Computed values

Formula & Space group & System & Functional & Remark & Result \\
\hline
α-Al$_{2}$O$_{3}$ & R$\bar{3}$c & $\mathrm{v_{O}}$–$\mathrm{Ga_{Al}}$, charge -1, spin 1/2, about C1 symmetry, nucleus: O with 4 Al at 1.85 to 2.02 Å, 2.96 Å from the atom with the most spin & DD-PBE0 on HSE06 geometries & - & isotropic ¹⁷O hyperfine coupling a -43.6 MHz; axial ¹⁷O hyperfine coupling b (A∥ = a + 2b) -5.83 MHz; quadrupole coupling eQVzz/h of ¹⁷O 2.78 MHz; net spin on the atom (in its Voronoi cell) 0.045 electrons \\
m-HfO$_{2}$ & - & $\mathrm{v_{O}}$–$\mathrm{Sr_{Hf}}$, charge -1, spin 1/2, on the O site with 3 Hf at a mean 2.08 Å, about C1 symmetry, nucleus: O with 3 Hf at 2.06 to 2.13 Å, 2.13 Å from the atom with the most spin & DD-PBE0 on HSE06 geometries & - & isotropic ¹⁷O hyperfine coupling a -8.76 MHz; axial ¹⁷O hyperfine coupling b (A∥ = a + 2b) -2.46 MHz; quadrupole coupling eQVzz/h of ¹⁷O 0.81 MHz; net spin on the atom (in its Voronoi cell) 0.038 electrons \\
baddeleyite (ZrO$_{2}$) & - & $\mathrm{Ga_{Zr}}$–$\mathrm{F_{O}}$, charge -1, spin 1/2, on the O site with 3 Zr at a mean 2.09 Å, about C1 symmetry, nucleus: O with 1 Ga at 1.92 Å and 2 Zr at 2.01 to 2.11 Å, 1.92 Å from the atom with the most spin & r2SCAN on HSE06 geometries & this charge is never the stable one; in a test radical the isotropic part was over 25% off the all-electron value & isotropic ¹⁷O hyperfine coupling a -59.9 MHz; axial ¹⁷O hyperfine coupling b (A∥ = a + 2b) -6.75 MHz \\
cubic Y$_{2}$O$_{3}$ & Ia$\bar{3}$ & $\mathrm{N_{O}}$–$\mathrm{Ca_{Y}}$, charge +1, spin 1/2, on the Y site with 6 O at a mean 2.28 Å, about C1 symmetry, nucleus: O with 1 N at 1.39 Å, 1 Ca at 2.32 Å and 2 Y at 2.44 to 2.52 Å, 1.39 Å from the atom with the most spin & DD-PBE0 on HSE06 geometries & - & isotropic ¹⁷O hyperfine coupling a -22.0 MHz; axial ¹⁷O hyperfine coupling b (A∥ = a + 2b) -36.8 MHz; quadrupole coupling eQVzz/h of ¹⁷O -11.5 MHz; net spin on the atom (in its Voronoi cell) 0.204 electrons \\
monoclinic Ga$_{2}$O$_{3}$ & - & $\mathrm{Sn_{Ga}}$–$\mathrm{Fe_{Ga}}$, charge +1, spin 5/2, on the Ga site with 6 O at a mean 2.00 Å and the Ga site with 6 O at a mean 2.00 Å, about C1 symmetry, nucleus: O with 2 Ga at 1.84 Å and 1 Fe at 1.93 Å, 1.93 Å from the atom with the most spin & PBEsol on HSE06 geometries & - & isotropic ¹⁷O hyperfine coupling a -17.2 MHz; axial ¹⁷O hyperfine coupling b (A∥ = a + 2b) -1.46 MHz; quadrupole coupling eQVzz/h of ¹⁷O 5.26 MHz; net spin on the atom (in its Voronoi cell) 0.164 electrons \\